DFT results

compound; functional; remark; result
Ru(0001) on LiCl(001) (rock salt structure); r²SCAN+rVV10 with HSE06 band edges; -; n-type SBH 3.62 eV
TiSi₂/Ga₂AsSb(001) interface; r²SCAN with HSE06 band edges; "this method failed a lab check: a barrier's change between two contacts on one III–V crystal; this method failed a lab check: a barrier's change between two nitrides or other such compounds on Si or Ge"; "n-type SBH 0.08 eV; p-type SBH 0.33 eV"
Sm/AlGaSb₂(110) interface; r2SCAN; -; specific interfacial energy -2.35 J/m²
hexagonal Ti₂AlC(0001)/tetragonal PbTiO₃(100) junction; r²SCAN+rVV10; this method failed a lab check: work of separation; work of separation 3.27 J/m²